First-principles data

compound & space group & system & method & remark & result & expt. \\
\hline
Al4FeCr3 & P4/mmm & - & DFT (LDA) & not the ground state & theoretical bandgap 0.00 eV & - \\
InAlAsSb & P4/mmm & on the lattice of InGaAsSb & DFT-HSE06 & - & theoretical bandgap 0.00 eV & - \\
VHf2TiO8 & C222 & (100) plane strained biaxially by +2% & DFT (LDA) & - & density of states N(E) averaged over approximately E_F ± 0.4 eV 0.298 states/eV per atom; spin polarisation of the electronic states near the Fermi level 83.41 %; maximum local spin moment 0.886 μB & - \\
Bi2CuK4Rb & R-3m & - & AM05 & doubtful: the gap is so narrow that the bands may be inverted & conduction-band effective mass 0.12 mₑ & - \\
NiLaO3 & R-3c & +1.2% uniaxial strain parallel to [1-100] & optB88-vdW & doubtful: the differences between the cells may be largely numerical noise or rounding & density of states N(E) averaged over approximately E_F ± 0.2 eV 0.315 states/eV per atom & - \\
Pt3Sc2Mg2 & R-3m & (0001) plane strained biaxially by +1.5% & DFT-PBEsol & - & density of states N(E) averaged over approximately E_F ± 0.2 eV 0.550 states/eV per atom; E_strain 5.199 meV atom⁻¹; half-trace of the in-plane stress tensor (compression negative) 3.018 GPa & - \\
Rh2Y5O12 & C2/m & at p = 4 GPa & PBEsol+DMFT & - & max. long-lived d moment (PM state) 0.867 μB; maximum instantaneous local moment of a d shell 1.543 μB & - \\
SnMgLi2S4 & I-4 & - & PET-MAD-S 1.6 (machine-learned potential) & - & arithmetic mean of the Voigt and Reuss shear moduli 17.35 GPa; Young's modulus (Voigt–Reuss–Hill average) 45.34 GPa; elastic constant C11 51.10 GPa; elastic constant C12 29.12 GPa; elastic constant C13 34.64 GPa; elastic constant C33 55.09 GPa & - \\
PdRuSc2 & Fm-3m & constrained to the Sc2RuNi lattice & vdW-DF2 & - & theoretical bandgap 0.00 eV & - \\
AlTi4GeC2 & P-6m2 & - & DFT-r2SCAN & - & formation energy -0.88 eV per atom & - \\
Pd6LaSb & P4/mmm & - & MACE-MPA-0 (machine-learned potential) & - & elastic constant C44 44.43 GPa; Voigt-Reuss-Hill Poisson ratio ν_VRH 0.366; longitudinal sound velocity v_l (polycrystalline) 4.156 km s⁻¹; isotropic aggregate V_S 1.912 km s⁻¹; elastic-constant Debye temperature T_D 245.4 K & - \\
Mg3Co2Mn & P4/mmm & - & WC & - & theoretical bandgap 0.00 eV & - \\
HgO & P63mc & - & DFT-PBEsol & - & formation energy -0.26 eV per atom & HgO (yellow, Pnma): formation enthalpy = -90 kJ/mol (298 K) \\
ζ-Zn13Fe & - & - & TASK & - & density of states N(E) averaged over approximately E_F ± 0.4 eV 0.248 states/eV per atom & - \\
Ga2ZnY & P4/nmm & - & PET-OMAD-S (machine-learned potential) & - & lowest optical phonon frequency at Γ (imaginary shown as negative) 48.27 1/cm & - \\
SnGaFeZr6 & P-6 & (0001) in-plane biaxial strain of -3%, no out-of-plane cell relaxation & PET-OMAD-S (machine-learned potential) & - & E_strain 26.88 meV atom⁻¹; half-trace of the in-plane stress tensor (compression negative) -7.688 GPa & - \\
GaRu3Ge2 & P6/mmm & - & DFT-HSE06 & doubtful: it includes the strain energy of another functional's geometry & formation energy -0.16 eV per atom & - \\
Sc6GeTe3Se2 & C2/m & constrained to the Y6GeTe3Se2 lattice & DFT-r2SCAN & - & theoretical bandgap 0.00 eV & - \\
C14H14Br2N2OZn & P-1 & - & DFT (LDA) & doubtful & harmonic average of the effective mass of holes over crystal directions 2.604 mₑ & - \\
PdRhO2 & R-3m & -0.8% uniaxial strain parallel to [0001] & DFT-r2SCAN & - & average Poisson strain 0.354 % & - \\
K2H2Te & C2/c & - & evGW0@r²SCAN & - & theoretical E_g^dir 5.482 eV & - \\
Sr3MgFe2O9 & P-3m1 & -4.5% biaxial strain in the (0001) plane, other dimensions held & SOGGA11 & - & harmonic average of the effective mass of holes over crystal directions 1.205 mₑ; maximum local spin moment 2.105 μB & - \\
Y2Ta3S6 & R32 & - & DFT-HSE06 & - & theoretical bandgap 0.00 eV & - \\
SrClI & C2/m & - & rev-vdW-DF2 & - & lowest optical phonon frequency at Γ (imaginary shown as negative) 44.48 1/cm & - \\